Calculated properties

[DFT-r2SCAN] wurtzite GaN, V_{N}-O_{N} associate, N↑ − N↓ equivalent to 0 μB at q = +2 and 1 μB at q = +1, higher-lying local minimum at q = +2 (remark: the pair isn't bound at some charges; such values missed their lab check): lattice relaxation energy in charge state +2, starting from the relaxed structure of charge state +1 = 0.73 eV, HR factor, q = +2, starting at the q = +1 geometry = 25, ħΩ (charge +2, +2/+1 configuration coordinate) = 25 meV, lattice relaxation energy in charge state +1, starting from the relaxed structure of charge state +2 = 0.65 eV, HR factor, q = +1, starting at the q = +2 geometry = 22, ħΩ (charge +1, +2/+1 configuration coordinate) = 25 meV